Relaxed structures from a DFT study of these cases:
- bulk wurtzite Al0.86B0.14N; ordered alloy with zigzag chains of the rarer cation, stress-free
- bulk rock-salt TiN; stress-free
- a shorted capacitor of wurtzite Al0.86B0.14N (0001) between Ti-ended TiN(111) electrodes; 8 cation planes thick, ordered alloy with zigzag chains of the rarer cation, rock-salt TiN strained to fit the film, single domain

They can include metastable forms, forms that only their symmetry keeps from distorting, and reference structures, such as a clean host or a free molecule. Many lattices were held, and may come from another functional. Learned potentials proposed many of the starting structures, and made any amorphous part.

A periodic stack of film and electrode (48 Al, 8 B, 77 N and 28 Ti atoms), relaxed in r2SCAN+rVV10 with its third lattice vector free:
161
Lattice="8.0151 0 0 -4.021 6.9563 0 1.687 2.2761 29.3265" pbc="T T T"
Al 2.12 1.945 0.042
Al -1.206 6.029 0.058
B -3.671 6.685 0.194
N -3.792 6.984 1.697
N 5.224 0.984 1.783
N -0.592 3.002 1.783
N 4.513 3.959 1.832
N 1.682 4.995 1.796
N 2.181 1.792 1.932
N -1.298 6.129 1.927
B 1.665 0.34 2.428
Al 6.973 1.294 2.358
Al 3.973 2.268 2.364
Al 1.14 3.305 2.393
Al -1.777 4.333 2.382
Al 3.445 5.364 2.367
Al 0.518 6.326 2.404
N -2.505 7.247 4.067
N 4.003 2.296 4.249
N 7.036 1.183 4.261
N 1.194 3.351 4.26
N -1.724 4.272 4.253
N 3.488 5.518 4.272
N 0.508 6.319 4.266
Al 5.222 0.988 4.818
Al 2.24 1.901 4.782
Al -0.536 2.953 4.816
Al 4.537 4.01 4.8
Al 1.735 5.043 4.823
Al -1.264 5.999 4.787
B 4.059 6.977 4.761
N 4.196 7.007 6.457
N 5.223 0.99 6.681
N 2.218 1.776 6.688
N -0.572 3.019 6.677
N 4.508 3.96 6.668
N 1.716 4.999 6.689
N -1.322 6.117 6.69
Al 6.988 1.295 7.215
Al 3.977 2.261 7.226
Al 1.178 3.283 7.23
Al -1.77 4.343 7.222
Al 3.478 5.406 7.211
Al 0.494 6.319 7.234
B -2.369 7.276 7.169
N -2.509 7.249 8.875
N 7.034 1.184 9.116
N 3.995 2.302 9.094
N 1.204 3.336 9.091
N 6.284 4.277 9.083
N 3.495 5.523 9.115
N 0.49 6.312 9.098
Al 5.211 0.984 9.649
Al 2.238 1.894 9.629
Al -0.534 2.964 9.644
Al 4.542 4.008 9.647
Al 1.729 5.036 9.644
Al -1.276 5.998 9.626
B 4.06 6.982 9.587
N 4.2 7.01 11.288
N 5.214 0.993 11.515
N 2.223 1.775 11.533
N -0.573 3.034 11.506
N 4.523 3.955 11.511
N 1.711 4.987 11.516
N -1.322 6.112 11.53
Al 6.972 1.322 12.011
Al 3.469 5.381 12.003
B -2.344 7.277 11.965
Al 3.984 2.269 12.104
Al 1.165 3.28 12.104
Al 6.25 4.336 12.114
Al 0.501 6.318 12.083
N -2.523 7.237 13.7
N 7.057 1.158 13.946
N 3.502 5.556 13.933
N 0.502 6.317 13.934
N 4.006 2.337 13.969
N 1.184 3.327 13.964
N 6.303 4.252 13.981
B 4.014 6.97 13.98
Al 2.244 1.907 14.509
Al -1.251 5.984 14.501
Al 7.49 2.935 14.646
Al 4.56 4.051 14.611
Al 1.715 5.03 14.565
Al 1.178 7.936 14.566
N 2.283 1.77 16.38
N 1.681 4.886 16.391
N -1.218 6.129 16.358
N 1.131 7.975 16.391
N 7.4 2.949 16.52
N 4.547 4.106 16.466
B -1.448 7.417 17.025
Al 4.017 2.401 17.134
Al 1.141 3.177 17.197
Al 6.307 4.439 17.192
Al 0.676 6.294 17.179
Al 6.664 1.395 17.398
Al 3.247 5.159 17.41
N -0.861 7.479 18.39
Ti 7.215 2.822 19.701
Ti 4.858 4.7 19.745
Ti -0.308 5.843 19.715
Ti 2.699 6.767 19.663
Ti 5.518 7.737 19.665
Ti 4.308 1.726 19.755
Ti 2.051 3.801 19.781
N 2.596 2.113 20.827
N 5.488 3.106 20.83
N 0.333 4.127 20.822
N 6.008 6.098 20.825
N 0.915 7.069 20.811
N 3.751 8.108 20.817
N 3.184 5.112 20.866
Ti 0.893 2.44 22.027
Ti 6.636 4.436 22.014
Ti 1.467 5.454 22.017
Ti 4.322 6.429 22.009
Ti 2.03 8.419 21.999
Ti 3.761 3.444 22.056
Ti -0.833 7.433 22.057
N 7.193 2.794 23.249
N 2.041 3.782 23.272
N 4.899 4.776 23.261
N -0.256 5.765 23.26
N 2.608 6.759 23.257
N 5.474 7.764 23.258
N 0.31 8.742 23.278
Ti 3.751 8.085 24.449
Ti 2.611 2.142 24.541
Ti 5.471 3.108 24.483
Ti 0.344 4.121 24.498
Ti 3.181 5.08 24.52
Ti 6.039 6.104 24.473
Ti 0.879 7.091 24.503
N 2.018 8.411 25.646
N 8.931 2.441 25.687
N 3.787 3.48 25.744
N 6.622 4.414 25.688
N 1.452 5.426 25.713
N 4.313 6.436 25.654
N -0.837 7.455 25.738
Ti 7.254 2.733 26.748
Ti 2.616 6.789 26.723
Ti 4.971 4.844 26.787
Ti -0.275 5.737 26.796
Ti 5.412 7.725 26.799
Ti 0.323 8.794 26.796
Ti 1.987 3.785 26.899
N 8.286 3.928 28.23
N 2.803 5.62 28.625
N 2.152 8.647 28.564
N 3.174 2.569 28.734
N -0.072 6.691 28.726
N 5.496 4.622 28.828
N 5.225 7.897 28.938
Al 6.781 3.375 29.237
Al 1.056 5.323 29.218
Al 6.191 6.296 29.231
Al 3.438 7.369 29.21
